Simulation summary

Li2Nb4O11 (R3c)
functional: DFT-HSE06
calculated minimum direct energy gap: 4.93 eV
crystal density: 4.58 g/cm^3

Mg2GeS4 (Imma)
functional: DFT-HSE06
calculated minimum direct energy gap: 1.26 eV